[transition-state theory on HSE06-D3(BJ)//r2SCAN+rVV10] amorphous HfO2 with 6.7 F per nm², reaction Ru(tmm)(CO)3 → Ru(tmm)(CO)2* + CO (Ru(tmm)(CO)3 = tricarbonyl(trimethylenemethane)ruthenium) at a full inhibitor layer of aniline (bound by aniline → aniline*; 3.3 per nm²), 1.19 nm² cell, gas at 10 Pa (remark: not checked against measurements; from a constrained structure, not a true saddle; one patch of a glass that a learned potential made; the slab has a lower form; with estimated vibrations): Arrhenius activation energy of the reaction from the adsorbed state (250 °C) = 2.58 eV, log10 of the rate constant of the reaction from the adsorbed state in s⁻¹ (250 °C) = -12.2, log10 of the reverse rate constant in s⁻¹ (250 °C) = 6.3, log10 of the reaction probability per collision (250 °C) = -24.8